First-principles data

r²SCAN predicts that tetragonal Nb2Rh2InSb (I-42d, No. 122) has a volume of 20 Å³/atom.
r²SCAN predicts that NiCu2Zn (P4/mmm) has a nearest neighbours (Cu–Cu) of 2.51 Å and a nearest neighbours (Ni–Zn) of 2.51 Å.
r²SCAN+rVV10 predicts that trigonal SrEuAg2Sb2 (P-3m1, No. 164) has an energy above hull of 2 meV/atom, a cohesive energy of 3.57 eV/atom, a states at Fermi level of 0.09 per eV per atom, a density of 7.10 g/cm³ and a formation energy with spin-orbit coupling of -0.861 eV/atom.
r²SCAN gives tetragonal Rh4ZnSi2 (P4/mmm, No. 123) a mean Bader basin volume (Rh) of 16.4 Å³, a mean Bader basin volume (Zn) of 9.0 Å³ and a mean Bader basin volume (Si) of 10.0 Å³.